DFT results

r²SCAN run on Zr2Ta3Si4 (P21/c) finished: density of states within about 0.4 eV of the Fermi level = 0.334 states/eV per atom